DFT results

DD-RSH-CAM gives C substituting for Se in Ge4Se3S [P-1] (an ordered alloy, on the 2i site with 3 Ge neighbours at a mean 2.57 Å) (remark: may be too deep) a transition level above valence band (-1/-2) of 0.47 eV and a transition level below conduction band (-1/-2) of 0.96 eV. r2SCAN+rVV10 gives the reaction SbH3(g) → SbH2* + H* (dissociative adsorption) at facing atoms of two dimer rows (bare Si and bare Si) on (2×1) reconstruction of clean Si(001) (2.36 nm² cell) (remark: a state with two lone dangling bonds may have a lower, spin-polarized form) a change in the cell's outward dipole (with the products adsorbed, from the surface before the step) of 0.17 e Å. RPBE on r2SCAN geometries gives Na migration by the vacancy mechanism in Al3Sc [Pm-3m] (on Al's site, paired with a vacancy of Al, rich limits set by the pure elements or spontaneous vacancies, ignoring other compounds) (remark: the same calculation in r2SCAN missed its lab check; diffusion in real samples may be far faster) an activation energy of diffusion with equilibrium vacancies (Al-rich) of 2.28 eV and an activation energy of diffusion with equilibrium vacancies (Sc-rich) of 1.70 eV. r2SCAN+rVV10 gives free-standing SnO2(100) (α-PbO2-type parent phase, Pbcn, No. 60, thickness of 10 cation layers) (indexed on a 4.7 × 5.7 × 5.2 Å cell, bare) (remark: not checked against measurements) a mean cation Bader charge in cation layer 1 (counted from the surface, mean of both faces) of 2.44 e, a mean cation Bader charge in cation layer 2 (counted from the surface, mean of both faces) of 2.59 e, a mean cation Bader charge in cation layer 3 (counted from the surface, mean of both faces) of 2.59 e, a mean cation Bader charge in cation layer 4 (counted from the surface, mean of both faces) of 2.59 e and a mean cation Bader charge in cation layer 5 (counted from the surface, mean of both faces) of 2.59 e. rev-vdW-DF2 gives Sb_3 cluster on monolayer WSe2 (lowest form found, unreacted with the surface) (remark: the same calculation in r2SCAN+rVV10 missed its lab check; a cluster changed between flat and heaped in this method) a binding energy per atom against isolated adatoms (positive if bound) of 1.80 eV, an energy to detach one atom as an isolated adatom of 2.34 eV and a binding energy per atom against free atoms (positive if bound) of 2.10 eV. rev-vdW-DF2 gives substitutional Ru on the Rh site 0.8 Å below the Si-terminated (011) surface of MnP-type RhSi (axes b < a < c) (remark: this method missed its lab check on pure metals) a substitution energy (Ru taken from solid Ru, Rh returned to solid Rh) of 0.80 eV and a segregation energy (from the like site 3.3 Å deep, negative if this site is favored) of 0.19 eV. DFT (r2SCAN) gives AlN in the wurtzite structure ((0001) film at +2% biaxial strain, single domain) (remark: not checked against measurements) an elastic constant C11 of 369 GPa, an elastic constant C12 of 108 GPa, an elastic constant C13 of 103 GPa, an elastic constant C33 of 325 GPa and an elastic constant C44 of 130 GPa. ωB97M-V//ωB97X-D3(BJ) gives the gas-phase dissociative electron attachment e⁻ + Se(NH2)(OiPr) → Se(NH2) + OiPr⁻ (remark: not checked against measurements) a thermochemical threshold energy at 0 K of 0.53 eV. optB88-vdW//rev-vdW-DF2 gives the reaction AlHBr2* → AlHBr* + Br* on Mo(110) (remark: the same calculation in rev-vdW-DF2 missed its lab check; the saddle is mainly another motion than the bond's breaking) an activation barrier from the adsorbed reactant of 0.04 eV and an energy of the transition state relative to the gas-phase reactant of -2.82 eV. DFT-LDA predicts that yttrium-doped wurtzite GaN (33.3% of cation sites) ((0001) film at +2% biaxial strain, one quasi-random Ga32Y16N48 cell) (remark: the same calculation in HSE06 missed its lab check) has a calculated band gap (counting any defect levels) of 1.79 eV. PBEsol + transition-state theory with r2SCAN vibrations gives the Al vacancy on Al-terminated D019 Al3Y(10-11) (ideal cut, lowest-energy termination) (remark: the same calculation in r2SCAN missed its lab check on pure metals' adatoms; this ideal face wouldn't be stable in equilibrium) a log10 of the defect's own diffusion coefficient in cm²/s at 300 °C (across [010]) of -16.6, a log10 of the surface mass-transport diffusivity δD in cm³/s at 100 °C (across [010], stoichiometric crystal) of -35.3, a log10 of the surface mass-transport diffusivity δD in cm³/s at 300 °C (across [010], stoichiometric crystal) of -25.9 and a log10 of the surface mass-transport diffusivity δD in cm³/s at 400 °C (across [010], stoichiometric crystal) of -23.3. ωB97M-V//r2SCAN+rVV10 predicts that (cyclopentadienyl)tris(dimethylamido)hafnium adsorbed on a full inhibitor layer of methanethiol (bound by MeSH + OH* → CH3S* + H2O; 3.3 per nm²) on amorphous HfO2 with 6.7 OH/nm² (1.19 nm² cell) (remark: not checked against measurements; one patch of a glass that a learned potential made) has a molecular adsorption energy (negative if bound) of -1.17 eV.